formula & symmetry & theory & result \\
\hline
V8Ga & I4/mmm, tetragonal & r²SCAN & shear elastic modulus 50 GPa; modulus of elasticity 135 GPa \\
LaNiCd & Cmcm & r²SCAN & net magnetic moment μ 0.00 μ_B/atom \\